Crystal & System & Functional & Remark & Result \\
\hline
H$_{2}$O/F⁻ ligand exchange in water ([GaF$_{5}$(H$_{2}$O)]²⁻ → [GaF$_{6}$]³⁻) & - & r2SCAN-D4/SMD//B3LYP-D4 with 12 explicit outer waters & the same calculation in ωB97M-V/SMD missed its lab check; the method's mean absolute error on like measurements is 1.9 log units & log K for binding at 25 °C 0.2 \\
solution-phase equilibrium C$_{5}$H$_{7}$O$_{2}$⁻ + [Zn(H$_{2}$O)$_{6}$]²⁺ ⇌ [Zn(C$_{5}$H$_{7}$O$_{2}$)(H$_{2}$O)$_{4}$]⁺ + 2 H$_{2}$O (solvent: water) & ligand, in any protonation state: acetylacetonate & ωB97M-V/SMD//B3LYP-D4 with no outer waters & this method missed its lab check; the method's mean absolute error on like measurements is 8.1 log units & log K for binding at 25 °C 14.0; Δ$_{r}$G⦵(25 °C) -80.0 kJ mol⁻¹ \\
conversion of aqueous [Au(H$_{2}$O)$_{2}$]⁺ and C$_{5}$H$_{7}$O$_{2}$⁻ into dissolved [Au(C$_{5}$H$_{7}$O$_{2}$)(H$_{2}$O)] plus H$_{2}$O & ligand, in any protonation state: acetylacetonate & r2SCAN-D4/SMD//B3LYP-D4 with no outer waters & the same calculation in ωB97M-V/SMD missed its lab check; the method's mean absolute error on like measurements is 8.8 log units & log K for binding at 25 °C 20.0 \\
solution equilibrium [In(H$_{2}$O)$_{6}$]^3+ + C$_{2}$H$_{8}$N$_{2}$ <=> [In(C$_{2}$H$_{8}$N$_{2}$)(H$_{2}$O)$_{4}$]^3+ + 2 H$_{2}$O with water as the solvent & ligand, in any protonation state: ethylenediamine & r2SCAN-D4/SMD//B3LYP-D4 with no outer waters & the same calculation in ωB97M-V/SMD missed its lab check; the method's mean absolute error on like measurements is 8.8 log units & log K for binding at 25 °C 16.8 \\
aqueous equilibrium [Ag(S2O3)(H2O)]⁻ + S2O3²⁻ ⇌ [Ag(S2O3)2]³⁻ + H2O & ligand, in any protonation state: thiosulfate & ωB97M-V/SMD//B3LYP-D4 with no outer waters & this method missed its lab check; the method's mean absolute error on like measurements is 8.1 log units & log K for binding at 25 °C 10.8; Δ$_{r}$G⦵(25 °C) -61.8 kJ mol⁻¹ \\
aqueous equilibrium [Ba(H2O)9]²⁺ + C2H4O7P2⁴⁻ ⇌ [Ba(C2H4O7P2)(H2O)6]²⁻ + 3 H2O & ligand, in any protonation state: 1-hydroxyethane-1,1-diphosphonate & PBE0-D3(BJ)/SMD//B3LYP-D4 with no outer waters & the same calculation in ωB97M-V/SMD missed its lab check; the method's mean absolute error on like measurements is 8.8 log units & log K for binding at 25 °C 18.5 \\
aqueous equilibrium [SbCl3(H2O)] + Cl⁻ ⇌ [SbCl4(H2O)]⁻ & - & ωB97M-V/SMD//B3LYP-D4 with 12 explicit outer waters & this method missed its lab check; the method's mean absolute error on like measurements is 1.8 log units & log K for binding at 25 °C 0.2; Δ$_{r}$G⦵(25 °C) -1.2 kJ mol⁻¹ \\
solution-phase equilibrium HO$_{2}$⁻ + [Ca(H$_{2}$O)$_{9}$]²⁺ ⇌ [Ca(HO$_{2}$)(H$_{2}$O)$_{6}$]⁺ + 3 H$_{2}$O (solvent: water) & ligand, in any protonation state: peroxide & ωB97M-V/C-PCM//B3LYP-D4 with no outer waters & the same calculation in ωB97M-V/SMD missed its lab check & log K for binding at 25 °C 13.2 \\
solution-phase equilibrium C$_{2}$H$_{4}$NO$_{2}$⁻ + [Al(C$_{2}$H$_{5}$NO$_{2}$)(OH)(H$_{2}$O)$_{4}$]²⁺ ⇌ [Al(C$_{2}$H$_{4}$NO$_{2}$)$_{2}$(H$_{2}$O)$_{2}$]⁺ + 3 H$_{2}$O (solvent: water) & ligand, in any protonation state: glycinate & ωB97M-V/SMD//B3LYP-D4 with 12 explicit outer waters & this method missed its lab check; the method's mean absolute error on like measurements is 1.8 log units & log K for binding at 25 °C 9.5; Δ$_{r}$G⦵(25 °C) -54.0 kJ mol⁻¹ \\
displacement of 4 H$_{2}$O from aqueous [Co(C$_{6}$H$_{4}$O$_{2}$)(H$_{2}$O)$_{4}$] by C$_{6}$H$_{4}$O$_{2}$²⁻ to form [Co(C$_{6}$H$_{4}$O$_{2}$)$_{2}$]²⁻ & ligand, in any protonation state: catecholate & ωB97M-V/SMD//B3LYP-D4 with 12 explicit outer waters & this method missed its lab check; the method's mean absolute error on like measurements is 1.8 log units & log K for binding at 25 °C 3.4; Δ$_{r}$G⦵(25 °C) -19.7 kJ mol⁻¹ \\
conversion of aqueous [Zn(H$_{2}$O)$_{6}$]²⁺ to [Zn(C$_{2}$H$_{3}$O$_{2}$)(H$_{2}$O)$_{5}$]⁺ by uptake of C$_{2}$H$_{3}$O$_{2}$⁻ and loss of H$_{2}$O & ligand, in any protonation state: acetate & LC-ωPBE-D3(BJ)/SMD//B3LYP-D4 with no outer waters & the same calculation in ωB97M-V/SMD missed its lab check; the method's mean absolute error on like measurements is 8.8 log units & log K for binding at 25 °C 7.0 \\
complex formation in water (C$_{3}$H$_{5}$O$_{3}$⁻ + [Ru(H$_{2}$O)$_{6}$]³⁺ ⇌ [Ru(C$_{3}$H$_{5}$O$_{3}$)(H$_{2}$O)$_{4}$]²⁺ + 2 H$_{2}$O) & ligand, in any protonation state: L-lactate & ωB97M-V/C-PCM//B3LYP-D4 with no outer waters & the same calculation in ωB97M-V/SMD missed its lab check & log K for binding at 25 °C 22.1 \\
solution-phase equilibrium C$_{2}$H$_{8}$N$_{2}$ + [Cu(H$_{2}$O)$_{6}$]²⁺ ⇌ [Cu(C$_{2}$H$_{8}$N$_{2}$)(H$_{2}$O)$_{3}$]²⁺ + 3 H$_{2}$O (solvent: water) & ligand, in any protonation state: ethylenediamine & ωB97M-V/C-PCM//B3LYP-D4 with no outer waters & the same calculation in ωB97M-V/SMD missed its lab check & log K for binding at 25 °C 20.0 \\
complex formation in water (C$_{6}$H$_{4}$NO$_{2}$⁻ + [Al(H$_{2}$O)$_{6}$]³⁺ ⇌ [Al(C$_{6}$H$_{4}$NO$_{2}$)(H$_{2}$O)$_{4}$]²⁺ + 2 H$_{2}$O) & ligand, in any protonation state: picolinate & DLPNO-CCSD(T)/CBS//B3LYP-D4 plus ωB97M-V/SMD solvation with no outer waters & the same calculation in ωB97M-V/SMD missed its lab check; the method's mean absolute error on like measurements is 9.5 log units & log K for binding at 25 °C 17.5 \\
the aqueous equilibrium [Y(H2O)8]³⁺ + NH2OH ⇌ [Y(NH2OH)(H2O)7]³⁺ + H2O & ligand, in any protonation state: hydroxylamine & ωB97M-V/SMD//B3LYP-D4 with 12 explicit outer waters plus a DLPNO-CCSD(T) correction found without them & the same calculation in ωB97M-V/SMD missed its lab check; the method's mean absolute error on like measurements is 2.3 log units & log K for binding at 25 °C 3.4 \\
reaction [Cu(H$_{2}$O)$_{6}$]²⁺ + C$_{2}$H$_{6}$O$_{7}$P$_{2}$²⁻ ⇌ [Cu(C$_{2}$H$_{6}$O$_{7}$P$_{2}$)(H$_{2}$O)$_{3}$] + 3 H$_{2}$O in aqueous solution & ligand, in any protonation state: 1-hydroxyethane-1,1-diphosphonate & PBE0-D3(BJ)/SMD//B3LYP-D4 with no outer waters & the same calculation in ωB97M-V/SMD missed its lab check; the method's mean absolute error on like measurements is 8.8 log units & log K for binding at 25 °C 18.9 \\
solution-phase equilibrium C$_{6}$H$_{4}$NO$_{2}$⁻ + [Ni(H$_{2}$O)$_{6}$]²⁺ ⇌ [Ni(C$_{6}$H$_{4}$NO$_{2}$)(H$_{2}$O)$_{4}$]⁺ + 2 H$_{2}$O (solvent: water) & ligand, in any protonation state: picolinate & ωB97M-V/SMD//B3LYP-D4 with no outer waters & this method missed its lab check; the method's mean absolute error on like measurements is 8.1 log units & log K for binding at 25 °C 13.5; Δ$_{r}$G⦵(25 °C) -76.9 kJ mol⁻¹ \\
conversion of aqueous [Au(H$_{2}$O)$_{2}$]⁺ and NO$_{3}$⁻ into dissolved [Au(NO$_{3}$)(H$_{2}$O)] plus H$_{2}$O & ligand, in any protonation state: nitrate & r2SCAN-D4/SMD//B3LYP-D4 with 12 explicit outer waters & the same calculation in ωB97M-V/SMD missed its lab check; the method's mean absolute error on like measurements is 1.9 log units & log K for binding at 25 °C 0.5 \\
aqueous-phase complex formation equilibrium [Ga(H$_{2}$O)$_{6}$]³⁺ + C$_{3}$H$_{3}$N$_{2}$⁻ ⇄ [Ga(C$_{3}$H$_{4}$N$_{2}$)(OH)(H$_{2}$O)$_{4}$]²⁺ + H$_{2}$O & ligand, in any protonation state: imidazole & ωB97M-V/C-PCM//B3LYP-D4 with no outer waters & the same calculation in ωB97M-V/SMD missed its lab check & log K for binding at 25 °C 37.8 \\
the aqueous equilibrium [Au(H2O)4]³⁺ + Br⁻ ⇌ [AuBr(H2O)3]²⁺ + H2O & - & DLPNO-CCSD(T)/CBS//B3LYP-D4 plus ωB97M-V/SMD solvation with no outer waters & the same calculation in ωB97M-V/SMD missed its lab check; the method's mean absolute error on like measurements is 9.5 log units & log K for binding at 25 °C 31.5 \\
the aqueous equilibrium [Ru(C2H4NO2)(H2O)4]²⁺ + C2H4NO2⁻ ⇌ [Ru(C2H4NO2)2(H2O)2]⁺ + 2 H2O & ligand, in any protonation state: glycinate & PBE0-D3(BJ)/SMD//B3LYP-D4 with no outer waters & the same calculation in ωB97M-V/SMD missed its lab check; the method's mean absolute error on like measurements is 8.8 log units & log K for binding at 25 °C 23.9 \\
conversion of aqueous [Co(H$_{2}$O)$_{6}$]²⁺ to [Co(CHN$_{4}$)(H$_{2}$O)$_{5}$]⁺ by uptake of CHN$_{4}$⁻ and loss of H$_{2}$O & ligand, in any protonation state: tetrazolate & PBE0-D3(BJ)/SMD//B3LYP-D4 with no outer waters & the same calculation in ωB97M-V/SMD missed its lab check; the method's mean absolute error on like measurements is 8.8 log units & log K for binding at 25 °C 6.6 \\
solution-phase equilibrium NH$_{3}$ + [Hg(NH$_{3}$)$_{3}$(H$_{2}$O)$_{2}$]²⁺ ⇌ [Hg(NH$_{3}$)$_{4}$]²⁺ + 2 H$_{2}$O (solvent: water) & - & ωB97M-V/SMD//B3LYP-D4 with 12 explicit outer waters plus a DLPNO-CCSD(T) correction found without them & the same calculation in ωB97M-V/SMD missed its lab check; the method's mean absolute error on like measurements is 2.3 log units & log K for binding at 25 °C 2.6 \\
reaction [Zn(H$_{2}$O)$_{6}$]²⁺ + C$_{3}$H$_{2}$O$_{4}$²⁻ ⇌ [Zn(C$_{3}$H$_{2}$O$_{4}$)(H$_{2}$O)$_{4}$] + 2 H$_{2}$O in aqueous solution & ligand, in any protonation state: malonate & ωB97M-V/SMD//B3LYP-D4 with 12 explicit outer waters & this method missed its lab check; the method's mean absolute error on like measurements is 1.8 log units & log K for binding at 25 °C 5.8; Δ$_{r}$G⦵(25 °C) -32.9 kJ mol⁻¹ \\